Formula  Symmetry  Theory  Result
orthorhombic Tl4BrCl3  Pmmm  r2SCAN+rVV10  me* 0.26 m_e
orthorhombic Pr2(CN2)NBr  Cmmm  r²SCAN  electron effective mass along b 0.58 m_e; me*[001] 0.76 m_e; electron effective mass along a 0.85 m_e
monoclinic CsRb2CrCl6  P2_1/c  r2SCAN+U+rVV10  3p-projected electron count per Cl site in the occupied bands 5.6; chlorine 3p band centre (filled states only, valence band top at zero) -1.25 eV
monoclinic Cs4H2IBr  P2/m  r2SCAN+rVV10  me* at 3° from the ab-plane normal 0.49 m_e; electron mass transverse to that direction 0.58 m_e
triclinic CuS6Br2  P-1  r2SCAN+rVV10  cell volume per atom 22.6 Å³/atom
cubic MoMnRuAl  F-43m  r²SCAN  maximum local spin magnetic moment μ_spin within a sphere 3.30 μ_B
C16H12Mn3N2O16  P-1  r2SCAN+rVV10 shifted to the HSE06 gap  n(0) 1.77; high-frequency dielectric constant 3.13; RI at 589 nm 1.82; static electronic birefringence 0.273; birefringence at a wavelength of 589 nm 0.316; optical absorption edge at 1 μm⁻¹ (direct transitions only) 2.67 eV
orthorhombic YFe4B2  Cmmm  r²SCAN  bare intraband plasma frequency ħω_p 3.71 eV; minimum unscreened ħω_p over polarizations 3.15 eV; energy of the lowest plasmon mode 17.63 eV; Q_LSP (−ε′/ε″) at 633 nm 0.28; solar absorptance at zero transmittance 37 %; T_lum (film thickness 10 nm) 27 %
orthorhombic MgSn2O3  Pnma  HSE06  calculated smallest valence-to-conduction band separation at the same k-point 2.03 eV; calculated band gap including spin-orbit coupling 1.61 eV; calculated direct gap Eg,dir with spin-orbit coupling included 2.01 eV
monoclinic KLi3Np2S6  C2/m  r²SCAN  convex hull distance ΔE_hull 75 meV/atom; cohesion energy 4.34 eV/atom; ρ 4.23 g/cm^3; heat of formation with spin-orbit effects included -1.663 eV/atom
orthorhombic CsGdSiS4  P2_12_12_1  r2SCAN+rVV10  bulk modulus K 27 GPa
triclinic MnAu2(CN)8·8H2O  P-1  r2SCAN+rVV10  slope of Eg versus pressure -207 meV/GPa; calculated volume deformation potential of the band gap aV 3.22 eV; calculated logarithmic volume derivative of the minimum direct bandgap 3.14 eV; logarithmic derivative of the magnetic moment with respect to volume -0.02; bulk modulus under hydrostatic loading 15.6 GPa